{"formula": "Cu2CdGeTe4", "sg": "I-42m", "case": "Pd substituting for Cd, 1 in 4", "xc": "HSE06", "remark": "doubtful: it includes the strain energy of another functional's geometry", "substitution energy [eV]": 1.2}
{"formula": "SiC", "sg": "Amm2, #38", "case": "neutral Si-on-C antisite (next to 2 C), supercell of 48 atoms, under carbon-rich conditions", "xc": "HSE06", "energy of formation [eV]": -0.6}
{"formula": "Sc2AlNbO7", "sg": "Cm", "case": "(010) surface, 8.9 Å film", "xc": "r2SCAN", "ionisation energy [eV]": 6.7}
{"formula": "PdNb₂Te₄Se₂", "sg": "Cm, #8", "xc": "r2SCAN+rVV10", "volume per atom [Å³ per atom]": 26}
{"formula": "GaTaO₄ (gallium tantalum oxide)", "sg": "C2/m, #12", "xc": "PBEsol", "remark": "without LO-TO splitting", "maximum zone-center phonon frequency (no LO-TO splitting) [1/cm]": 928}
{"formula": "orthorhombic YbF₃", "case": "(010) facet, d_slab = 6.8 Å", "xc": "PBEsol", "remark": "4f levels left out", "ionisation energy [eV]": 9.2}
{"formula": "Te", "sg": "Pm3̄m, #221", "xc": "HSE12s+SOC", "D(E) averaged from about 0.2 eV below to about 0.2 eV above EF [states/eV per atom]": 0.510, "average Fermi velocity [10⁵ m/s]": 15.67}
{"formula": "Ca3N2", "sg": "P-3m1", "case": "(10-11) surface, 14.8 Å film", "xc": "HSE06", "ionisation energy [eV]": 2.8}
{"formula": "Ti-Nb-Mo compound TiNb₄Mo₅", "sg": "P4/mmm, #123", "xc": "HSE06", "calculated E_gap [eV]": 0.0}
{"formula": "CaGa₂As₂ (calcium gallium arsenide)", "sg": "P6₃/mmc, #194", "case": "In substituting for Ga, 1 out of 28", "xc": "r2SCAN+D4", "substitution energy [eV]": 0.1}
{"formula": "MgIn₂SeSTe₂", "sg": "P1, #1", "xc": "PET-OMat-S (machine-learned potential)", "bulk modulus [GPa]": 25}
{"formula": "V₅MnSi₂ (vanadium manganese silicide)", "sg": "P4̄m2, #115", "xc": "r2SCAN", "lattice parameter along the a axis [Å]": 4.614, "lattice parameter c [Å]": 4.634, "density [g/cm3]": 6.157, "mean nearest-neighbour distance [Å]": 2.374, "mean separation ⟨d⟩ between manganese and its 14 closest neighbors [Å]": 2.686}
{"formula": "Ti-Mo-Ir compound Ti₃MoIr₂", "sg": "Cmmm, #65", "case": "(010) facet, d_slab = 13.1 Å", "xc": "PBEsol", "γ_surf [J m-2]": 2.5}
{"formula": "Sc6Ru5Sn", "sg": "Immm", "xc": "HSE06", "calculated E_gap [eV]": 0.0}
{"formula": "FeSi-type RuSi", "case": "Nb substituting for Ru, 1 out of 16", "xc": "HSE06", "calculated gap between the highest occupied and lowest unoccupied levels [eV]": 0.000}
{"formula": "Al₂TaNbO₈ (aluminum tantalum niobium oxide)", "sg": "C2, #5", "case": "neutral Ta-on-Al antisite (site 1 of 2), supercell size: 24 atoms", "xc": "PBEsol", "remark": "doubtful", "cell spin magnetic moment [Bohr magnetons]": 0.500, "maximum site-projected spin moment [Bohr magnetons]": 0.396}
{"formula": "AgSn₂Sb (silver tin antimonide)", "sg": "R3̄m, #166", "case": "(112̄0) facet, d_slab = 8.4 Å", "xc": "LDA", "remark": "doubtful: it includes the strain energy of another functional's geometry", "γ_surf [J m-2]": 0.6}
{"formula": "NaNiSO₄F", "sg": "C2/c, #15", "case": "Li substituting for Na, 1 out of 4", "xc": "PBEsol", "remark": "not the ground state; doubtful", "calculated max. energy gap near EF [eV]": 1.665}
{"formula": "Zr-Ni-Cu compound ZrNi₂Cu", "sg": "I4/mmm, #139", "case": "(100) facet, d_slab = 7.6 Å", "xc": "r2SCAN+rVV10", "γ_surf [J m-2]": 2.4}
{"formula": "Sr2MgZn4Si3", "sg": "P-4m2", "case": "neutral Sr vacancy, 30-atom cell", "xc": "r2SCAN+SOC", "D(E) averaged from about 0.4 eV below to about 0.4 eV above EF [states/eV per atom]": 0.280}
{"formula": "Ga₅Al₃AsSb₇", "sg": "Pmm2, #25", "xc": "HSE06", "calculated max. energy gap near EF [eV]": 0.932, "calculated gap between the highest occupied and lowest unoccupied levels [eV]": 0.932}
{"formula": "hexagonal Sb2Te", "sg": "P-3m1", "case": "Co substituting for Sb (site 3 of 3), 1 in 24", "xc": "rVV10", "D(E) averaged from about 0.4 eV below to about 0.4 eV above EF [states/eV per atom]": 0.322}
{"formula": "Mg₁₅BiTe₁₆ (magnesium bismuth telluride)", "sg": "I4̄3m, #217", "xc": "MS-B86bl", "maximum site-projected spin moment [Bohr magnetons]": 0.267}
{"formula": "HfRuSi (hafnium ruthenium silicide)", "sg": "Pnma, #62", "xc": "OFR2", "D(E) averaged from about 0.4 eV below to about 0.4 eV above EF [states/eV per atom]": 0.413}
{"formula": "NaInAs", "sg": "P-1", "xc": "PBEsol", "GH [GPa]": 13.03, "Hill-averaged Young's modulus [GPa]": 34.15, "Poisson's ratio νH in the Hill approximation": 0.311, "longitudinal sound speed in the polycrystalline material [km s⁻¹]": 3.271, "polycrystalline transverse sound velocity [km s⁻¹]": 1.714, "Debye characteristic temperature from elastic data [K]": 191.3}
{"formula": "Mg-Sc-Rh compound Mg₄ScRh₅", "sg": "P4/mmm, #123", "case": "(110) facet, d_slab = 8.8 Å", "xc": "rMS-RPBEl", "D(E) averaged from about 0.2 eV below to about 0.2 eV above EF [states/eV per atom]": 0.611}
{"formula": "Zr₄HfWPd₂Si₈", "sg": "Cm, #8", "xc": "PBEsol", "volume per atom [Å³ per atom]": 16}
{"formula": "Ag-Cu-Au-Sn compound AgCu₃Au₄Sn₄", "sg": "C2/m, #12", "case": "(010) facet, d_slab = 13.1 Å", "xc": "MACE-MPA-0 (machine-learned potential)", "γ_surf [J m-2]": 0.5}
{"formula": "Ca-Ni compound Ca₂Ni", "sg": "Pnma, #62", "case": "(010) facet, d_slab = 5.9 Å", "xc": "HSE06", "calculated E_gap [eV]": 0.0}
{"formula": "ScGeSbTe₄", "sg": "P1, #1", "xc": "PBEsol", "lattice parameter along the a axis [Å]": 5.914, "length of lattice vector b [Å]": 7.268, "lattice parameter c [Å]": 11.06}
{"formula": "α-quartz GeO₂", "sg": "P3₁21, #152", "case": "(101̄1) facet, d_slab = 13.8 Å", "xc": "PBEsol+D3", "ionisation energy [eV]": 7.6}
{"formula": "PtBi2Se", "sg": "R-3m", "case": "(11-20) surface, 5.9 Å film", "xc": "HISS", "calculated E_gap [eV]": 0.0}